DFT results

Q: What does PET-MAD-S 1.6 (machine-learned potential) give for Mo2 Se1 Te3 [#187] (P3m1 site ordering, fraction of unlike pairs = 15%) (remark: doubtful: it includes the strain energy of another functional's geometry)?
A: The total energy with respect to the P-3m1 configuration with 20% unlike-atom pairs is 4.374 meV/atom.

Q: What does PET-OMat-S (machine-learned potential) give for S1 Se3 W2 [#187] (remark: doubtful: it includes the strain energy of another functional's geometry)?
A: The total energy with respect to the P-3m1 configuration with 20% unlike-atom pairs is 3.000 meV/atom.